Sr2Rh4GeBi3 [P-4m2] | r2SCAN meta-GGA | volume: 23 Å³/atom
Ba3CoN2F [P4/mmm] | r2SCAN meta-GGA | largest spin moment within a sphere: 1.72 μB
Sr2Ag7Al12 [P-6, No. 174] | r2SCAN meta-GGA | resistivity times mean free path along worst axis: 30.3 ×10⁻¹⁶ Ω m²
Pb2SnS2Cl2 [C2/m, No. 12] | r2SCAN+rVV10 | electron mass (along b): 0.30 m_e | electron mass (at 12° from [10−1]): 0.45 m_e | electron mass (at 25° from [101]): 0.90 m_e
YbFe4Ge2 [P4_2/mnm, No. 136] | r2SCAN meta-GGA | states at the Fermi level: 0.70 per eV per atom
CaRh3Sb2 [C2/m, No. 12] | r2SCAN meta-GGA | states at the Fermi level: 0.45 per eV per atom
TlNb2PS10 [Pc] | HSE06 hybrid DFT | calculated band gap: 2.1 eV
Y6Cu2S [P2_1/c, No. 14] | r2SCAN meta-GGA | resistivity times mean free path along worst axis: 51.7 ×10⁻¹⁶ Ω m² | spin polarisation of current: -15 %